Q: What does rev-vdW-DF2 give for Rh(acac)(CO)2 adsorbed on Rh(111) precovered with 23.5 B per nm² (1.57 nm² cell, acac: acetylacetonate) (remark: the surface itself rearranges; the layer has a lower arrangement that the search missed; the search may have missed a lower arrangement of the layer)?
A: The longest Rh-C bond length within the adsorbate is 1.91 Å.